First-principles data

Calculations on RbKZnO2 (I4mm) with B3PW91 yield a calculated lowest direct bandgap of 3.816 eV.